DFT results

orthorhombic dicalcium silicide was studied in r²SCAN+rVV10, where its calculated Kane energy of the transition across the least direct gap equals 0.00 eV.
A (211) slab of tetragonal Sr2GaTaO6 (strontium gallium tantalate) in I4/m, #87 was studied in DFT (r2SCAN), where its surface energy equals 1.4 J/m2.